Simulation summary

Task: estimate the r2SCAN result for cubic SrTiO$_3$ (Pm-3m) containing 1.0×10²¹ cm⁻³ substitutional F on O sites (2.08% site fraction) (periodic array of neutral dopants, at the undoped r2SCAN lattice, site symmetry 4/mmm) (remark: not checked against measurements; forms that distort the whole host were lower).
Answer: mean nearest-neighbor distance of F 2.095 Å, displacement of F from the lattice site 0.00 Å and mean nearest-neighbor distance of the replaced atom in the undoped host 1.953 Å